{"compound": "amorphous Ga-Zn oxide (Ga:Zn = 5:1)", "system": "Ga atom (with a share of the trapped electrons; neighbours O at 1.84, 1.89 and 2.04 Å; H at 2.20 Å; nearest metal Ga at 2.39 Å; 1.92 Å from the defect) at an O vacancy holding one H (charge -1; as H on metal; the missing O was bonded to 3 Ga; nearest metals Ga at 1.9 Å, Ga at 2.0 Å, Ga at 2.5 Å, Ga at 2.9 Å and Zn at 3.0 Å)", "method": "DFT (r2SCAN)", "remark": "not checked against measurements; a learned potential made the glass; metals trap two of the electrons; includes a lasting rearrangement of the glass; without the cell's charged background, about 0.2 eV higher per unit of positive charge; with the core hole its sign may differ", "Ga 1s binding energy shift without final-state effects, relative to the Ga average in the defect-free film [eV]": -0.47, "initial-state chemical shift of the Ga 1s XPS binding energy from the same atom's defect-free value [eV]": -0.32}